amorphous InGaZnO4, H atom (neighbours In at 1.92 Å (which has 5 O), In at 2.25 Å (5 O); nearest O at 2.75 and 2.80 Å) at an O vacancy holding one H (charge -1; as H on metal; the missing O was bonded to 3 In and 1 Ga; nearest metals In at 2.1 Å, In at 2.3 Å, Ga at 2.4 Å, In at 2.6 Å and Ga at 3.7 Å) by LAK on r2SCAN geometries (remark: such values missed their lab check, which had only other elements; a learned potential made the glass; metals trap two of the electrons, and in HSE06 such forms are almost never as stable as charge +1) -> ²H quadrupolar coupling constant (C_Q) 0.030 MHz, electric field gradient asymmetry parameter 0.58